Within LDA, orthorhombic MoW2O8 (Amm2) is found to have a density of states within about 0.4 eV of the Fermi level of 0.306 states/eV per atom.
Within LDA, rhombohedral InGaAs2 (R-3m) is found to have a density of states within about 0.4 eV of the Fermi level of 0.509 states/eV per atom.
Within HSE06, tetragonal RuCo2CuAl4 (P4/mmm) is found to have a density of states within about 0.4 eV of the Fermi level of 0.207 states/eV per atom.
Sc_Ti⁰ in orthorhombic ScTiN (Pnma) (24-site supercell) was studied in r2SCAN, where its density of states within about 0.4 eV of the Fermi level equals 0.721 states/eV per atom.
Al_Ag⁰ in rhombohedral NiAgCu4Al2 (R3m) (32-site supercell) was studied in HSE06, where its density of states within about 0.4 eV of the Fermi level equals 0.238 states/eV per atom.
La_Sr⁰ in tetragonal SrLa2InN (P4/mmm) (30-site supercell) was studied in HSE06, where its density of states within about 0.4 eV of the Fermi level equals 0.351 states/eV per atom.
Within r2SCAN, Va_Yb⁰ in tetragonal YbBi2O4I (P4/mmm) (32-site supercell) (remark: doubtful) is found to have a density of states within about 0.4 eV of the Fermi level of 1.062 states/eV per atom.
Within r2SCAN, orthorhombic YSc5Rh3Pd3 (Imm2) is found to have a density of states within about 0.4 eV of the Fermi level of 0.553 states/eV per atom, a shear modulus (Hill average) of 36.90 GPa, a Young's modulus (Hill average) of 101.0 GPa, an energy of mixing from Sc2RhPd and Y2RhPd in the Fm-3m structure of 16.23 meV/atom, a Poisson's ratio (Hill average) of 0.368 and a longitudinal speed of sound in a polycrystal of 4.911 km/s.
Within HSE06, orthorhombic Fe5CoPd4 (Pmmm) (remark: doubtful: the cells may be in different spin or electronic states, so their differences needn't come from the stated change) is found to have a density of states within about 0.4 eV of the Fermi level of 0.361 states/eV per atom and a spin polarisation near the Fermi level of -47.79 %.
monoclinic Ba2C2Br (C2/c) was studied in r2SCAN (remark: doubtful: the average over energy may be far from the value at the Fermi level itself, and can even change the other way), where its density of states within about 0.4 eV of the Fermi level equals 0.367 states/eV per atom.
Hg_In in orthorhombic InGaSb2 (C222) (1 out of 8) was studied in HSE06, where its density of states within about 0.4 eV of the Fermi level equals 0.324 states/eV per atom.
Within HSE06, Ag_In in hexagonal LaZnIn (P6_3mc) (1 out of 8) is found to have a density of states within about 0.4 eV of the Fermi level of 0.358 states/eV per atom.
Within r2SCAN, Pd_Sc in B1 ScSe (1 out of 16) is found to have a density of states within about 0.4 eV of the Fermi level of 0.582 states/eV per atom.
Within HSE06, Pd_Cu in tetragonal RuIrCuAl (P4mm) (1 out of 8) is found to have a density of states within about 0.4 eV of the Fermi level of 0.477 states/eV per atom.
Within HISS, Zr_Pt⁰ in hexagonal ZrPtGa (P6_3/mmc) (36-site supercell) is found to have a density of states within about 0.4 eV of the Fermi level of 0.456 states/eV per atom.
MnFe (P-6m2) was studied in HSE06, where its density of states within about 0.4 eV of the Fermi level equals 0.805 states/eV per atom.
Within PBEsol, a neutral Si vacancy in Hf6Si2P (P31m) (54-atom cell) is found to have a density of states within about 0.4 eV of the Fermi level of 0.455 states/eV per atom.
In_Sn (site 1 of 3) in trigonal Si4GeSn3 (P3m1) (doped with 8.33% indium) was studied in rMS-RPBEl, where its density of states within about 0.4 eV of the Fermi level equals 0.122 states/eV per atom.
Va_C⁰ (next to 3 Hf and 3 Zr) in trigonal Hf3ZrC2Sn2 (P3m1) (32-site supercell) was studied in optPBE-vdW, where its density of states within about 0.4 eV of the Fermi level equals 0.443 states/eV per atom.
Ti substituting for Mo in WMoRuNi (Pmm2) (1 in 8) was studied in r²SCAN+rVV10, where its density of states within about 0.4 eV of the Fermi level equals 0.901 states/eV per atom.
Va_Ru⁰ (next to 12 Ru) in trigonal Ru2Rh (P-3m1) (54-site supercell) was studied in HSE06, where its density of states within about 0.4 eV of the Fermi level equals 0.809 states/eV per atom.
Within r2SCAN, Co_Rh in orthorhombic NbRhAs2 (Pnma) (1 out of 8) is found to have a density of states within about 0.4 eV of the Fermi level of 0.489 states/eV per atom.
Ge_Al in trigonal MnIr3Al2 (P-3m1) (1 out of 12) was studied in r2SCAN, where its density of states within about 0.4 eV of the Fermi level equals 0.276 states/eV per atom, its spin polarisation near the Fermi level equals 59.33 % and its largest spin moment on one atom equals 3.853 μB.
Within LDA, Pb_Ti in L12 TiRh3 (1 out of 8) is found to have a density of states within about 0.4 eV of the Fermi level of 0.856 states/eV per atom.
Ti_Yb in cubic YbCo2 (Fd-3m) (doped with 25% titanium) was studied in BEEF-vdW (remark: doubtful; 4f moments left out), where its density of states within about 0.4 eV of the Fermi level equals 1.146 states/eV per atom, its spin polarisation near the Fermi level equals -58.71 %, its net spin moment of the cell equals 8.77 μB and its largest spin moment on one atom equals 1.379 μB.
Mo_Ta (site 1 of 3) in monoclinic Ta5In (C2/m) (1 out of 20) was studied in r2SCAN, where its density of states within about 0.4 eV of the Fermi level equals 0.795 states/eV per atom.
Within HSE06, C_Si⁰ (site 2 of 2) in tetragonal MoSi7C8 (I-4m2) (32-site supercell) is found to have a density of states within about 0.4 eV of the Fermi level of 0.015 states/eV per atom, a net spin moment of the cell of 4 μB and a largest spin moment on one atom of 1.170 μB.
Within PBEsol, Ca substituting for Mg in Sr2MgZn (R3m) (1 in 7) is found to have a density of states within about 0.4 eV of the Fermi level of 1.002 states/eV per atom.
trigonal Nb10Ge7 (P-31m) was studied in TM, where its density of states within about 0.4 eV of the Fermi level equals 0.527 states/eV per atom.
monoclinic Ga4AlN2P3 (Cm) was studied in PBEsol, where its density of states within about 0.4 eV of the Fermi level equals 0.067 states/eV per atom.
rhombohedral Ti3Ni4 (R-3) was studied in WC, where its density of states within about 0.4 eV of the Fermi level equals 0.895 states/eV per atom.
Within r²SCAN+rVV10, a neutral Lu-on-Ba antisite in Ba2LuIrO6 (Fm-3m) (30-atom cell) is found to have a density of states within about 0.4 eV of the Fermi level of 0.298 states/eV per atom, a spin polarisation near the Fermi level of -83.79 %, a net spin moment of the cell of 5 μB and a largest spin moment on one atom of 0.858 μB.